Task: estimate the HSE06 result for the Ptᵢ defect in zinc blende gallium(III) arsenide in F4̄3m (charge +1, spin 1/2, about C1 symmetry, nucleus: As with 4 Ga at 2.46 to 2.54 Å and 1 Pt at 2.62 Å, 4.28 Å from the atom with the most spin) (remark: the isotropic part lacks core polarization; in a test radical the isotropic part was over 25% off the all-electron value).
Answer: isotropic ⁷⁵As hyperfine coupling a 0.06 MHz and axial ⁷⁵As hyperfine coupling b (A∥ = a + 2b) 17.6 MHz

Q: What does DD-PBE0 on HSE06 geometries give for As on Si's site next to vanadium (V, which isn't a vacancy) on Si's site in 4H-SiC in P63mc (4H polytype, charge +1, spin 1/2, on the hexagonal site of Si and the quasi-cubic site of Si, about Cs symmetry, nucleus: As with 4 C at 1.91 to 1.93 Å, part of the defect, 3.17 Å from the atom with the most spin) (remark: the isotropic part lacks core polarization)?
A: The isotropic ⁷⁵As hyperfine coupling a is 150 MHz and the axial ⁷⁵As hyperfine coupling b (A∥ = a + 2b) is 6.94 MHz.

Q: What does DD-PBE0 on HSE06 geometries give for a nearest-neighbor As_{N}–Fe_{Ga} pair in hexagonal gallium(III) nitride (charge +1, spin 2, about C3v symmetry, nucleus: As with 1 Fe at 2.30 Å and 3 Ga at 2.32 Å, part of the defect, 2.3 Å from the atom with the most spin) (remark: may be spin-contaminated; the isotropic part lacks core polarization)?
A: The isotropic ⁷⁵As hyperfine coupling a is 17.1 MHz and the axial ⁷⁵As hyperfine coupling b (A∥ = a + 2b) is -24.1 MHz.

Q: What does HSE06 give for a nearest-neighbor As_{C}–N_{C} pair in diamond (carbon) (charge +1, spin 1/2, about Cs symmetry, nucleus: As with 1 N at 1.71 Å and 3 C at 1.77 to 1.78 Å, part of the defect, 2.71 Å from the atom with the most spin) (remark: the isotropic part lacks core polarization; in a test radical the isotropic part was over 25% off the all-electron value)?
A: The isotropic ⁷⁵As hyperfine coupling a is -1.66 MHz and the axial ⁷⁵As hyperfine coupling b (A∥ = a + 2b) is -1.40 MHz.